DFT results

SiMe3(NHSiMe3) adsorbed on bare rutile SnO2(110), coverage 0.78 per nm², reacted: split into SiC3H10N (on O) and SiC3H9 (on O), 1 Si-C and 1 Si-N bonds opened and 1 C-N bond formed by r²SCAN+rVV10 (remark: not checked against measurements; electrons probably enter the slab's conduction band, so it's sensitive to the cell and method; depends on the slab's thickness; other products may be lower) → ΔE_ads, reactive, from the gas phase (exothermic < 0) -3.06 eV
hydroxylated monoclinic HfO2(001), with 7.6 bridging OH per nm², reaction O-Zr(NMe2)3* + H2O → O-Zr(NMe2)2(OH)* + HNMe2 (co-reactant's ligand exchange; following O-H* + Zr(NMe2)4 → O-Zr(NMe2)3* + HNMe2; the grafted Zr is bonded to two O and one OH of the surface), 1.06 nm² cell by HSE06-D3(BJ)//r²SCAN+rVV10 (remark: r2SCAN+rVV10 missed its lab check on barriers; a higher saddle may lie on the way; a lower path may exist; the barrier may be largely the molecule's release from another site) → energy barrier relative to the adsorbed reactants 0.67 eV, E_TS relative to the separated reactants -0.24 eV, back-reaction barrier from the surface-bound products 1.17 eV
aqueous reaction of water with the SiCN model cluster SiF3-N(CH3)2 that breaks the Si–N bond, 3 additional explicit water molecules, pure water, associative pathway, not the lowest one found by ωB97M-V/C-PCM//B3LYP-D4 (remark: this method missed its lab check; a structure keeps a stray imaginary mode; ωB97M-V's Si-N barriers are far below those from measured etch rates) → overall free-energy barrier ΔG‡ (25 °C, largest climb from the reactants or any earlier minimum) 58.2 kJ/mol
O vacancy with 2 neighboring O replaced by 2 N, near the a-Al2O3/a-InGaZn4O7 interface, distance from interface 1 into the amorphous Al2O3: 0.1 Å by TASK (remark: one site in one model; a metastable level in HSE06; the glass itself may hold the carrier; involves a charge at which two N have bonded as N2 or its anion; the defect moves or rebonds away from this site; includes a wider rearrangement of the stack; the same calculation in HSE06 missed its lab check) → thermodynamic charge-state transition energy (+2/+1) measured from the valence band top of amorphous InGaZn4O7 0.89 eV
aqueous cleavage of the In-O bond of In(OH)2(H2O)-OGa(OH)2(H2O) (a cluster model of an oxide of In, Ga, Zn or Sn, such as IGZO or ITO) by F⁻, microsolvated by 3 extra waters, 1 mol/L etchant, metal binds the entering ligand first by LC-ωPBE-D3(BJ)/SMD//B3LYP-D4 (remark: this method missed its lab check; includes the metal's uptake of water; the metal may hold too few waters; forms with a further bridge, which can be much lower, were left out) → Gibbs free energy of association of the separated reactants into the reactant complex at 25 °C -23.1 kJ/mol, G(TS1) − G(separated reactants) for In–F formation at 25 °C 0.8 kJ/mol, G_rel of the product complex (25 °C, reference: infinitely separated reactants) -19.6 kJ/mol
amorphous In-Ga-Zn-O (In:Ga:Zn = 5:1:3), Zn atom (bonded to 4 O; 3.01 Å from the defect) at an O vacancy holding one H (charge +1; as H on metal; the missing O was bonded to 3 In and 1 Zn; nearest metals Zn at 1.9 Å, In at 2.1 Å, In at 2.2 Å, In at 2.8 Å and Zn at 3.0 Å) by LAK on r²SCAN geometries (remark: such values missed their lab check; a learned potential made the glass) → C_Q(⁶⁷Zn) -26.8 MHz
amorphous In-Ga-Zn oxide (In:Ga:Zn = 4:1:1), In atom (neighbours O at 2.08, 2.08, 2.12, 2.13 and 2.34 Å; nearest metal In at 2.94 Å; 2.32 Å from the defect) at an O vacancy (charge +2; the missing O was bonded to 3 In; nearest metals In at 2.3 Å, In at 2.4 Å, In at 2.8 Å, In at 3.6 Å and In at 3.6 Å) by LAK ΔSCF on r²SCAN geometries (remark: not checked against measurements; a learned potential made the glass; includes a lasting rearrangement of the glass; without the cell's charged background, about 0.2 eV higher per unit of positive charge) → In 3d BE shift vs. mean In BE of the defect-free film 0.52 eV
diamond cubic Si [Fd-3m], Cl on Si's site, charge 0, spin 1/2, about C1 symmetry, nucleus: Si with 3 Si at 2.31 Å, 4.35 Å from the atom with the most spin by HSE06 (remark: may be spin-contaminated; rough, as it's sensitive to the k-mesh; the isotropic part lacks core polarization) → ²⁹Si HFC A_xx (principal value of smallest magnitude) 66.3 MHz, middle principal silicon-29 HFC value by magnitude 67.0 MHz, ²⁹Si principal hyperfine coupling constant of largest magnitude 200 MHz
ScAl [Pm-3m], free-standing 0.51 nm thick (100) film, 3 atomic layers, both faces Al-terminated by RPBE on rescaled r²SCAN geometries (remark: not checked against measurements) → excess energy with respect to bulk at 0 K with metallic aluminum as the reference for surplus atoms 0.551 eV atom⁻¹, excess energy per unit nominal surface area at 0 K with metallic aluminum as the reference for surplus atoms 1.14 J/m^2
amorphous In-Ga-Zn-O (In:Ga:Zn = 2:1:2), O atom (bonded to 2 In, 1 Ga and 1 Zn; 3.37 Å from the defect) at an O vacancy (charge +2; the missing O was bonded to 3 In and 1 Zn; nearest metals Zn at 2.0 Å, In at 2.2 Å, In at 2.6 Å, Zn at 2.8 Å and In at 3.2 Å) by r²SCAN (remark: not checked against measurements; a learned potential made the glass; without the cell's charged background, about 0.2 eV higher per unit of positive charge; with the core hole its sign may differ) → O 1s binding energy shift without final-state effects, relative to the O average in the defect-free film -0.26 eV, O 1s binding energy shift in the initial-state approximation, relative to the same atom without the defect 0.10 eV
α-quartz SiO2(10-10) surface with 7.6 vicinal silanols/nm², band of the antisymmetric Si-C stretch of CH3 bonded to Si (mixed with the rock of CH3 bonded to Si; one mode per cell) at the reacting site after the step O-H* + SiMe3(NMe2) → O-SiMe3* + HNMe2, computational cell 1.3 nm² in area by r²SCAN+rVV10 (remark: such values missed their lab check in r2SCAN+rVV10; the product may have lower forms; less sure, as it couples to atoms that were held) → harmonic vibrational wavenumber ν̃ 694 1/cm, harmonic wavenumber after deuteration (H → D) 556 1/cm
reaction Rh(Me-amd)(CO)2* → Rh(Me-amd)(CO)* + CO* on Rh(111) precovered with 15.9 Zn per nm², 1.57 nm² cell, Me-amd: N,N'-dimethylacetamidinate by harmonic transition-state theory on RPBE//rev-vdW-DF2 (remark: the barrier may be too high, as the path starts above the reactants' lowest state; may be too fast, as any rise to the separated fragments isn't counted; the reactant is unbound in this method, so this means little) → log10 of the forward rate coefficient in s⁻¹ at 200 °C 3.2, log10 of the forward rate coefficient in s⁻¹ at 300 °C 5.0, log10 of the forward rate coefficient in s⁻¹ at 400 °C 6.2
amorphous In-Ga oxide (In:Ga = 1:2), Ga atom (bonded to 4 O; 2.98 Å from the defect) at interstitial H (charge -1; as H on metal; nearest metals In at 1.7 Å, In at 2.3 Å, Ga at 3.0 Å, In at 3.1 Å and Ga at 3.1 Å) by LAK on r²SCAN geometries (remark: such values missed their lab check; a learned potential made the glass; usually not the lowest form at this charge) → C_Q (e²qQ/h) of ⁷¹Ga -23.3 MHz
isolated Sn(ads) at step B (triangular microfacet) of Ti(0001) by RPBE (remark: the adatom is metastable, as it's lower once it enters or rearranges the surface) → energy at the lower step edge relative to the terrace -0.527 eV
complexation equilibrium [Hg(H2O)6]²⁺ + Br⁻ ⇌ [HgBr(H2O)5]⁺ + H2O in water by PBE0-D3(BJ)/SMD//B3LYP-D4 with 12 explicit outer waters (remark: the same calculation in ωB97M-V/SMD missed its lab check; the method's mean absolute error on like measurements is 3.3 log units) → lg K for complex formation at 25 °C 8.7
interstitial Zr in amorphous W2C, relaxation started from the biggest holes in the network, averaged over sites by r²SCAN (remark: a learned potential made the glass) → QTAIM charge of Zr at the equilibrium position 1.59 e, V_B(Zr), relaxed site 12.2 Å3, magnetic moment of Zr at rest (not at a saddle point) 0 μ_B, nearest-neighbour distance from Zr at its equilibrium position 2.21 Å